Computed values

* V5FeRu2 intermetallic (I4/mmm): r²SCAN d ln μ/d ln V of the magnetic moment μ 7.78, B 191 GPa
* chromium iron cobalt germanide CrFeCoGe (Imm2): r²SCAN d ln μ/d ln V of the magnetic moment μ 1.71, B 168 GPa
* Ba2Fe2Ge2N (C2/m): r²SCAN d ln μ/d ln V of the magnetic moment μ 0.57, B 47.3 GPa
* Mn5Pd4Au (P4/mmm): r²SCAN d ln μ/d ln V of the magnetic moment μ 0.40, B 135 GPa